Formula & Symmetry & Functional & Volume [Å³/atom] \\
\hline
orthorhombic Al4As4InSb & Imm2, No. 44 & r²SCAN & 25.2 \\